{"formula": "the aqueous reaction H3PO4 + Ge(OH)(GeH3)2(OGeH3) → P(O)(OH)2(OGe(OH)(GeH3)2) + GeH3(OH)", "case": "undissociated molecules at 1 mol/L in pure water, no explicit solvent", "xc": "ωB97M-V/SMD//B3LYP-D4", "remark": "checked against only a few measurements", "Gibbs free energy of reaction at 25 °C [kJ mol⁻¹]": -19.0, "electronic reaction energy [kJ mol⁻¹]": -27.0}